Computed values

rev-vdW-DF2//r2SCAN+rVV10 gives the reaction SiH3Cl(g) → SiH2Cl* + H* (dissociative adsorption) at the two atoms of one dimer (bare Ge and bare Ge) on clean Ge(001)-(2×1) (2.56 nm² cell) (remark: not checked against measurements) an adsorption energy prior to reaction, negative for binding of -0.29 eV and a reaction energy from separated reactants to product of -1.27 eV.